DFT results

We ran PET-OMAD-S (machine-learned potential) on Ti2WSi3Ge3 (C2) and found that its volume is 14.4 Å³/atom. When Sr6MgCdIr2O12 (R32) is calculated with PBE (remark: doubtful), the density of states within about 0.4 eV of the Fermi level is 0.344 states/eV per atom and the spin polarisation near the Fermi level is -46.56 %. We ran LDA+U on SnCuO$_2$ (#99) (remark: doubtful) and found that its density of states within about 0.2 eV of the Fermi level is 0.427 states/eV per atom and its mean Fermi velocity is 3.332 10⁵ m/s. We ran LDA on TiSSe (#156) and found that its density of states within about 0.2 eV of the Fermi level is 0.266 states/eV per atom and its mean Fermi velocity is 3.707 10⁵ m/s. When AlGa$_2$BP$_4$ (#6) is calculated with PBE, the volume is 18.3 Å³/atom. When the point defect O$_{\mathrm{i}}$[0] in ZnMgO$_2$ (#166) (under -1.6% of biaxial strain in the (0001) plane ({111} on the underlying cubic axes), 28-atom cell, from the pure elements) is calculated with MACE-MPA-0+D3(BJ) (machine-learned potential), the formation energy is 2.21 eV. We ran r²SCAN on the (100) surface of BaCdSbF (P4/nmm) (4.6 Å film) and found that its mean distance to the nearest neighbour is 2.669 Å, its distance between the film's outermost nuclei is 3.132 Å and its shortest distance between two atoms is 2.525 Å. When the point defect Nb$_{\mathrm{Ti}}$[0] in NbTiCN (#160) (28-atom cell) is calculated with PBE, the density of states within about 0.4 eV of the Fermi level is 0.342 states/eV per atom.